DFT results

* Zr5Si3(10-10) (P6_3/mcm) deposited on HgCdTe2(100) (P-4m2) [zincblende (110)]: r2SCAN+rVV10 (remark: this method failed a lab check: work of separation) interface separation energy 2.25 J/m²
* Co(100) (Fm-3m) deposited on ZnP2(001) (P4_32_12): r2SCAN+rVV10 (remark: this method failed a lab check: work of separation) interface separation energy 2.15 J/m²
* Mo3Al2C(110) (P4_132) contact on Mg2Sn(110) (Fm-3m): r2SCAN+rVV10 with HSE06 band edges (remark: this method failed a lab check: a barrier's change between two metals on one substrate) electron injection barrier 0.19 eV, hole injection barrier -0.15 eV
* ScAlN2(100) (Pmc2_1) [wurtzite (11-20)] deposited on MoTe2(0001) (P6_3/mmc): r2SCAN+rVV10 interface separation energy 0.52 J/m², shortest interfacial contact distance 3.10 Å, interface dipole -0.98 eV
* CdS(100) (F-43m)/InAs(100) (F-43m) junction, lattice match 4: r2SCAN+rVV10 band offset VBM(film) − VBM(substrate) -0.84 eV
* AgSbF6(100) (Ia-3) deposited on AlN(10-10) (P6_3mc): r2SCAN+rVV10 interface separation energy 1.11 J/m², shortest interfacial contact distance 1.92 Å, interface dipole -0.58 eV
* ReZr electrode on amorphous SiO2: r²SCAN (remark: a learned potential made the glass) EWF 3.651 eV, electrode work function (WF) after interface cleavage 3.170 eV
* Pm-3m FeCo(110) on R-3c IrF3(10-14): r2SCAN+rVV10 shortest interfacial contact distance 1.96 Å, interface dipole -2.21 eV
* P4/nmm TaMoN(001) on Fm-3m LaBi(100): r2SCAN+rVV10 interface separation energy 1.09 J/m², shortest interfacial contact distance 2.67 Å, V_CPD -1.24 eV
* Al(111) on top of Pt2Si(101) (ThH2 type): r2SCAN+rVV10 interfacial separation 1.76 Å
* AgInS2(101) (I-42d)/LaP(100) (Fm-3m) junction: r2SCAN+rVV10 with HSE06 band edges band offset VBM(film) − VBM(substrate) -1.10 eV, band offset CBM(film) − CBM(substrate) 0.28 eV
* HgCdTe2(100) (P-4m2) [zincblende (110)]/AgI(110) (F-43m) junction, lattice match 2: r2SCAN+rVV10 with HSE06 band edges (remark: not checked against measurements) band offset VBM(film) − VBM(substrate) 0.61 eV, band offset CBM(film) − CBM(substrate) -1.23 eV
* Ho contact to BP(001): r2SCAN with HSE06 band edges (remark: this method failed a lab check: a barrier's change between two contacts on one III–V crystal; this method failed a lab check: a barrier's change between two nitrides or other such compounds on Si or Ge; 4f levels left out) electron injection barrier 0.73 eV, hole injection barrier 1.21 eV
* Fe3Al(110) (Fm-3m) deposited on MgGeAs2(110) (I-42d): r2SCAN+rVV10 (remark: this method failed a lab check: work of separation) interface separation energy 2.19 J/m²
* Pt3Sn(111) on top of SnO2(110) (rutile type): r2SCAN+rVV10 interfacial separation 1.91 Å
* P-6m2 WC(11-20) on I4/mcm Ba3SiO5(110): r2SCAN+rVV10 shortest interfacial contact distance 1.88 Å, interface dipole 3.18 eV
* single-layer α-In2Se3 (tetrahedral In down) contacted by Pt(100): r2SCAN+rVV10 with HSE06 band edges (remark: the sheet didn't stay whole; this method failed a lab check: a barrier's change between two contacts, against spectra) electron injection barrier 0.30 eV, hole injection barrier 1.238 eV
* Ti2O3(01-12) (R-3c) contact on Si3Ge(112) (P-4m2) [diamond structure (110)]: r2SCAN+rVV10 with HSE06 band edges (remark: this method failed a lab check: a barrier's change between two metals on one substrate) electron injection barrier 0.35 eV, hole injection barrier 0.47 eV
* ZrGa on CdTe(001): r2SCAN with HSE06 band edges (remark: this method failed its lab check) electron injection barrier 0.35 eV, hole injection barrier 0.89 eV
* Bi2MoO6(110) (Pca2_1) deposited on Cs2S(001) (Pnma): r2SCAN+rVV10 interface separation energy 1.09 J/m², shortest interfacial contact distance 2.57 Å, interface dipole 2.11 eV
* PtGe2(010) (Pnnm) contact on Zn3P2(001) (P4_2/nmc): r2SCAN+rVV10 with HSE06 band edges (remark: this method failed a lab check: a barrier's change between two metals on one substrate) electron injection barrier 0.98 eV, hole injection barrier 0.19 eV
* crystalline TaTl electrode on amorphous ZrO2: r²SCAN (remark: a learned potential made the glass) electrode work function (WF) after interface cleavage 3.921 eV, work of adhesion Wad for rigid separation 1.901 J/m²
* bilayer with WSi2N4 on top of GaSe: r2SCAN+rVV10 with HSE06 band edges (remark: this method failed a lab check: barrier for holes) band offset VBM(bottom layer) − VBM(top layer) -0.625 eV
* β-Al0.5Ga1.5O3/β-AlIn0.5Ga0.5O3 on β-Al0.25In0.25Ga1.5O3(010): a dielectric-dependent hybrid + SOC (remark: this method failed a lab check: barrier for holes) band offset VBM(first layer) − VBM(second layer) 0.160 eV